Crystal  Case  Method  Remark  Stable charge state at the a-La$_2$O$_3$ VBM [e]  Thermodynamically stable charge state for E$_F$ at the a-La$_2$O$_3$ CBM [e]
near-interfacial V_O in an amorphous La$_2$O$_3$/SiO$_2$ bilayer, both layers amorphous  1.6 Å from interface 1 in a-SiO$_2$, coordinated by 2 Si  r²SCAN  one site in one model; shallow levels aren't counted; the defect moves or rebonds away from this site  2  0.00